Q: What does DFT (r2SCAN) give for crystalline zirconium deposited on alumina, interfacial oxygen 2 nm⁻² (remark: a learned potential made the glass)?
A: The Φ_m of the separated electrode is 3.736 eV and the unrelaxed work of separation is 3.324 J/m².

Q: What does DFT (r2SCAN) give for crystalline W3Nb deposited on hafnium silicate, interfacial oxygen 2 nm⁻² (remark: a learned potential made the glass)?
A: The Φ_m of the separated electrode is 4.735 eV and the unrelaxed work of separation is 1.714 J/m².

Task: estimate the DFT (r2SCAN) result for Re3In deposited on zirconia (remark: a learned potential made the glass).
Answer: Φ_m of the separated electrode 4.302 eV and unrelaxed work of separation 0.884 J/m²

Task: estimate the DFT (r2SCAN) result for crystalline Ti3MoN4 deposited on alumina, interfacial oxygen 2 nm⁻² (remark: a learned potential made the glass).
Answer: Φ_m of the separated electrode 4.651 eV and unrelaxed work of separation 2.687 J/m²

Task: estimate the DFT (r2SCAN) result for palladium deposited on hafnium silicate (remark: a learned potential made the glass).
Answer: Φ_m of the separated electrode 4.914 eV and unrelaxed work of separation 0.776 J/m²

Task: estimate the DFT (r2SCAN) result for RhTc on amorphous HfO2 (remark: a learned potential made the glass).
Answer: Φ_m of the separated electrode 4.475 eV and unrelaxed work of separation 2.086 J/m²

Q: What does DFT (r2SCAN) give for CdNb on amorphous ZrO2 (remark: a learned potential made the glass)?
A: The Φ_m of the separated electrode is 3.830 eV and the unrelaxed work of separation is 0.919 J/m².

Task: estimate the DFT (r2SCAN) result for Pb3Mo deposited on hafnium oxide (remark: a learned potential made the glass).
Answer: Φ_m of the separated electrode 3.886 eV and unrelaxed work of separation 0.379 J/m²

Q: What does DFT (r2SCAN) give for largely disordered BeNb on amorphous HfSiO4 (remark: a learned potential made the glass)?
A: The Φ_m of the separated electrode is 3.890 eV and the unrelaxed work of separation is 2.500 J/m².

Q: What does DFT (r2SCAN) give for crystalline Ag3Pt deposited on hafnium silicate, interfacial oxygen 2 nm⁻² (remark: a learned potential made the glass)?
A: The Φ_m of the separated electrode is 5.474 eV and the unrelaxed work of separation is 1.027 J/m².

Q: What does DFT (r2SCAN) give for crystalline TaZrC2 deposited on zirconia (remark: a learned potential made the glass)?
A: The Φ_m of the separated electrode is 3.226 eV and the unrelaxed work of separation is 1.998 J/m².

Q: What does DFT (r2SCAN) give for crystalline Mo3Ti on amorphous Al2O3 with 4.5 O/nm² between them (remark: a learned potential made the glass)?
A: The Φ_m of the separated electrode is 4.976 eV and the unrelaxed work of separation is 2.012 J/m².

Task: estimate the DFT (r2SCAN) result for crystalline HfWC2 deposited on alumina, interfacial oxygen 4.5 nm⁻² (remark: a learned potential made the glass).
Answer: Φ_m of the separated electrode 4.903 eV

Task: estimate the DFT (r2SCAN) result for crystalline Nb3YC4 deposited on hafnium silicate (remark: a learned potential made the glass).
Answer: Φ_m of the separated electrode 3.131 eV and unrelaxed work of separation 1.306 J/m²

Q: What does DFT (r2SCAN) give for crystalline Re on amorphous Al2O3 with 2 O/nm² between them (remark: a learned potential made the glass)?
A: The Φ_m of the separated electrode is 5.091 eV and the unrelaxed work of separation is 1.331 J/m².

Task: estimate the DFT (r2SCAN) result for Ru3Ga deposited on zirconia (remark: a learned potential made the glass).
Answer: Φ_m of the separated electrode 4.481 eV and unrelaxed work of separation 1.525 J/m²